Formula; Space group; Case; Functional; Remark; Result
rock-salt InAs; Fm-3m; Cu substituting for In, 1 in 16; r2SCAN; -; "lattice parameter a 5.652 Å; mean distance between the dopant and its 6 nearest neighbours 2.617 Å; relative change in mean atomic volume -1.786 %"
monoclinic Ca₂Hf₃O₈ (calcium hafnium oxide); No. 12; (100) facet, 15.7-Å-thick slab; PBEsol; -; surface energy per unit area 0.75 J/m2
cubic Laves phase TiCr₂; -; Rh on the Ti site (Rh_Ti), 1/8 substitution; HSE06; -; energy of substitution 0.65 eV
Ba3CaF8; I4/mmm; neutral Ba vacancy (site 1 of 2), 24-atom cell; GAM; -; "theoretical widest DOS gap near the Fermi level E_F 6.522 eV; theoretical HOMO-LUMO energy gap ΔE_HL 0.000 eV"
tetragonal intermetallic Y₂IrPt₃Al₄; No. 115; La on the Y site (La_Y), 1/8 substitution; r2SCAN; -; energy of substitution 0.17 eV
orthorhombic intermetallic MoPt₂(100) slab; No. 71; 6.9-Å-thick slab; r2SCAN; -; surface energy per unit area 2.60 J/m2
hexagonal Sr₃Ca₃As₄P₂; No. 189; neutral As-on-P antisite (As_P), supercell size: 36 atoms, reference: pure elements; PBEsol; -; ΔE_f 0.02 eV
cubic lithium superoxide(001) slab; No. 205; 9.6-Å-thick slab; HSE06; doubtful: it includes the strain energy of another functional's geometry; surface energy per unit area -1.35 J/m2
MgAgBi; F-43m; -; PET-OMat-S (machine-learned potential); -; lowest Γ-point phonon frequency excluding acoustic modes (imaginary reported as negative) 106.9 cm^-1
orthorhombic intermetallic Mg₈Pd₂Sn₃(100) slab; No. 65; 4.3-Å-thick slab; PBEsol; -; DOS near E_F (about ±0.2 eV) 0.333 states/eV per atom
tetragonal RbSrSb (rubidium strontium antimonide); No. 129; (100) facet, 5.6-Å-thick slab; HSE06; -; E_vac − E_VBM 2.63 eV
rock-salt TaC; Fm-3m; Na substituting for Ta, 1 in 27; PBEsol; doubtful; energy of substitution 3.48 eV
NbVS6; P-1; -; rev-vdW-DF2; doubtful: the gap is so narrow that the bands may be crossed or inverted; theoretical band gap 0.11 eV
CaAg2Zn2; I4/mmm; (100) surface, 6.3 Å film; r2SCAN; -; DOS near E_F (about ±0.2 eV) 0.368 states/eV per atom
VPt2S6; P-3m1; Sb substituting for V, 1 in 4; r2SCAN+rVV10; -; "lattice parameter a 3.520 Å; c-axis length 16.00 Å; mean distance between the dopant and its 6 nearest neighbours 2.517 Å; relative change in mean atomic volume 3.032 %"
Cs2PbF6; P-3m1; (11-20) surface, 12.8 Å film; HISS+SOC; -; E_vac − E_CBM 3.66 eV